DFT results

* MgZnGeSb2 (P-6m2), at 1 GPa: PBEsol density of electronic states g(E) within roughly 0.2 eV on either side of the Fermi level 0.375 states/eV per atom
* W3Ge2Si4 (I4/mmm): r2SCAN density of electronic states g(E) within roughly 0.2 eV on either side of the Fermi level 0.103 states/eV per atom
* Ta2WMoC4 (Amm2), +1.5% biaxial strain in the (010) plane: PBEsol density of electronic states g(E) within roughly 0.2 eV on either side of the Fermi level 0.619 states/eV per atom, energy relative to the unstrained structure 11.01 meV/atom, mean biaxial stress (tension positive) 10.58 GPa
* Ti2CO (R-3m), -2% biaxial strain in the (11-20) plane: PBE density of electronic states g(E) within roughly 0.2 eV on either side of the Fermi level 0.409 states/eV per atom, energy relative to the unstrained structure 11.92 meV/atom, mean biaxial stress (tension positive) -9.909 GPa
* ScBN2 (P4/mmm): PBE (remark: doubtful) density of electronic states g(E) within roughly 0.2 eV on either side of the Fermi level 0.173 states/eV per atom
* rutile tantalum dioxide (P4_2/mnm), +2.25% shear strain between [001] and [100]: PBEsol density of electronic states g(E) within roughly 0.2 eV on either side of the Fermi level 0.396 states/eV per atom, energy relative to the unstrained structure 1.901 meV/atom, shear stress component 2.292 GPa
* Si3C2Ge (Imm2), -0.8% uniaxial strain along [100]: revPBE density of electronic states g(E) within roughly 0.2 eV on either side of the Fermi level 0.134 states/eV per atom
* CoCu2Al3 (Fmm2): PBEsol density of electronic states g(E) within roughly 0.2 eV on either side of the Fermi level 0.498 states/eV per atom